Computed values

LAK on r2SCAN geometries predicts that an O atom (bonded to 2 Ga and 1 Zn; to 1 In, 1 Ga and 1 Zn without the defect; 2.14 Å from the defect) at an O vacancy (charge +2; the missing O was bonded to 2 In, 1 Ga and 1 Zn; nearest metals Ga at 2.1 Å, In at 2.2 Å, In at 2.7 Å, Zn at 2.9 Å and Ga at 3.1 Å) in InGaZnO4 (amorphous, low density, 4.75 g/cm³) (remark: such values missed their lab check; a learned potential made the glass; includes a lasting rearrangement of the glass) has a quadrupole coupling C_Q of ¹⁷O of 4.37 MHz.